tetragonal InGa2N3 (No. 119), neutral V_Ga defect, 30-atom supercell, referenced to the pure elements by PET-OMat-S (machine-learned potential) → E_form 7.04 eV
Mo2Se3Te (P3m1), V substituting for Mo (next to 3 Se and 3 Te), 1 in 8 by PBE+D3(BJ) → a 3.341 Å, lattice parameter c 12.82 Å, ⟨dNN⟩ (dopant site, 6-fold coordination) 2.567 Å, relative change in volume per atom -0.643 %
orthorhombic tridymite (SiO2) (C2221), (110) surface, 4.4 Å film by LDA → EA 2.44 eV [observed: SiO2 (phase not stated): electron affinity 0.9 eV]
monoclinic PtCu(1 0 0) surface (No. 12), d_slab = 10.6 Å by r2SCAN → D(E) averaged from about 0.2 eV below to about 0.2 eV above EF 0.789 states/eV per atom
InGaB2P2Sb2 (P3m1), Si substituting for In (site 2 of 2), 25% Si by LDA → a 3.774 Å, lattice parameter c 25.21 Å, ⟨dNN⟩ (dopant site, 3-fold coordination) 2.282 Å, relative change in volume per atom -1.745 %
graphite (C) (No. 194), neutral V_C defect (site 2 of 2), 36 atoms per supercell by rev-vdW-DF2 → mean radial displacement of the defect's first coordination shell (positive outward) 0.043 Å, max. displacement of host atoms 0.043 Å
In2SeS, 2D sheet by PBE+D3 (remark: doubtful) → EA 4.48 eV
RbTlCl3 (Fm-3m) by MS2 (remark: doubtful: it includes the strain energy of another functional's geometry) → E_f -1.33 eV atom⁻¹